Simulation summary

ωB97M-V/SMD//B3LYP-D4 gives Si(GeH<sub>3</sub>)(SiH<sub>3</sub>)<sub>2</sub>–H in an aqueous environment (reactant state, dash marks the bond to be attacked) a Wiberg bond order between the central Si and the leaving H of 0.96, a central Si atomic charge (IAO) of 0.04 e, a q<sub>IAO</sub>(leaving H) of -0.10 e, a highest occupied MO energy of -9.611 eV and a lowest unoccupied molecular orbital (LUMO) energy (state may be diffuse) of 1.115 eV. ωB97M-V/SMD//B3LYP-D4 predicts that the first transition state in the aqueous oxidation of the Si-H bond of Si(OSiH3)3-H (a cluster model of silicon's native oxide) by HOCl (3 further explicit waters, etchant at 1 mol/L, multistep oxidation; at this point: Si-O forms and H transfer) has a Wiberg bond order between the central Si and the leaving H of 0.83, a central Si atomic charge (IAO) of 1.61 e, a q<sub>IAO</sub>(leaving H) of -0.21 e and a WBI of the forming Si–O bond of 0.28.